MoSi2-type Cr2Al, Ni_{Al}, dopant: Ni, 20% by r2SCAN → density of states within about 0.4 eV of the Fermi level 0.801 states/eV per atom
AgNiTe2 (R-3m), Co_{Ag}, sublattice concentration 1/7 by r2SCAN+rVV10 → density of states within about 0.4 eV of the Fermi level 0.523 states/eV per atom
Ti6RuSi11 (P1), far configuration by HSE06 → density of states within about 0.4 eV of the Fermi level 0.347 states/eV per atom
FeB4 (Pnnm), Cr_{Fe}, sublattice concentration 1/8 by BEEF-vdW → density of states within about 0.4 eV of the Fermi level 0.360 states/eV per atom